{"compound": "hafnon (hafnium silicate)", "system": "F_O–La_Hf", "method": "r2SCAN", "lowest energy found relative to the nearest pair (charge 0, 4.04 Å apart) [eV]": 0.43, "lowest energy found relative to the nearest pair (charge 0, 4.24 Å apart) [eV]": 0.34, "lowest energy found relative to the nearest pair (charge 0, 4.35 Å apart) [eV]": 0.39, "lowest energy found relative to the nearest pair (charge 0, 4.53 Å apart) [eV]": 0.16, "lowest energy found relative to the nearest pair (charge 0, 4.89 Å apart) [eV]": 0.35}